r²SCAN+rVV10 gives AcHICl (R3m) (at 300 K) a median free path (heat carriers) of 41 nm, a median speed (heat carriers) of 1.9 km/s and a median lifetime (heat carriers) of 18 ps.

DFT-r2SCAN gives HgMoO$_{4}$ (mercuric molybdate) (C2/c) (T = 300 K) a median free path (heat carriers) of 19 nm, a median speed (heat carriers) of 2.0 km/s and a median lifetime (heat carriers) of 11 ps.